Computed values

Within HSE06+BSE, Sr$_3$V$_2$O$_8$ [R-3m] is found to have a binding energy E$_b$ of the lowest-energy direct exciton of 1.929 eV, a lowest optically allowed excitonic transition energy of 3.560 eV and a n(589 nm) with excitonic effects of 2.025.
K$_2$NaGeOF$_5$ [I4mm] (biaxially strained by +2.25% in the (110) plane) was studied in G0W0+BSE, where its binding energy E$_b$ of the lowest-energy direct exciton equals 1.889 eV, its lowest optically allowed excitonic transition energy equals 5.306 eV and its n(589 nm) with excitonic effects equals 1.472.
C8H8OS2 [P-1] (+1.5% biaxial strain in the (001) plane) was studied in G0W0+BSE, where its binding energy E$_b$ of the lowest-energy direct exciton equals 1.194 eV, its lowest optically allowed excitonic transition energy equals 2.924 eV and its n(589 nm) with excitonic effects equals 1.930.
Within HSE06+BSE, YOI [R-3m] is found to have a binding energy E$_b$ of the lowest-energy direct exciton of 0.385 eV and a n(589 nm) with excitonic effects of 2.231.
Within HSE06+BSE, RbLiGeF$_6$ [P312] (ε$_{biax}$ = +3% in the (11-20) plane, all other strains zero) is found to have a binding energy E$_b$ of the lowest-energy direct exciton of 3.251 eV, a lowest optically allowed excitonic transition energy of 6.129 eV, an energy at which optical absorption first reaches 10 per micrometre of 5.955 eV, a R(589 nm) of 3.109 % and an optical constant n at 589 nm of 1.428.
Within G0W0+BSE, Sc2Si4O11 [P-1] is found to have a binding energy E$_b$ of the lowest-energy direct exciton of 1.709 eV, a lowest optically allowed excitonic transition energy of 6.346 eV and a n(589 nm) with excitonic effects of 1.605.
FrK2NbO4 [I-42m] (+4.5% shear strain between [110] and [001]) was studied in HSE06+BSE, where its binding energy E$_b$ of the lowest-energy direct exciton equals 0.818 eV and its n(589 nm) with excitonic effects equals 1.794.
CaO$_2$ [I4/mmm] (at 12 gigapascals) was studied in HSE06+BSE, where its binding energy E$_b$ of the lowest-energy direct exciton equals 1.385 eV and its n(589 nm) with excitonic effects equals 1.916. Experiment gives CaO2 (tetragonal, I4/mmm) at ambient pressure a refractive index of 1.895 (at 589 nm).
XeC2O4F2 [C2/m] (at 6 GPa) was studied in HSE06+BSE, where its binding energy E$_b$ of the lowest-energy direct exciton equals 3.022 eV and its lowest optically allowed excitonic transition energy equals 2.827 eV.
C3H5NS2 [P-1] was studied in HSE06+BSE, where its binding energy E$_b$ of the lowest-energy direct exciton equals 1.652 eV and its lowest optically allowed excitonic transition energy equals 3.138 eV.
C3H9ClGe [P21/m] (at 4 GPa) was studied in HSE06+BSE, where its binding energy E$_b$ of the lowest-energy direct exciton equals 1.587 eV, its lowest optically allowed excitonic transition energy equals 5.472 eV and its n(589 nm) with excitonic effects equals 1.852.
Li$_8$SnGeO$_8$ [Amm2] (+4.5% shear deformation between [010] and [001]) was studied in G0W0+BSE, where its binding energy E$_b$ of the lowest-energy direct exciton equals 1.046 eV, its lowest optically allowed excitonic transition energy equals 5.034 eV, its energy at which optical absorption first reaches 10 per micrometre equals 4.907 eV, its R(589 nm) equals 7.855 % and its optical constant n at 589 nm equals 1.779.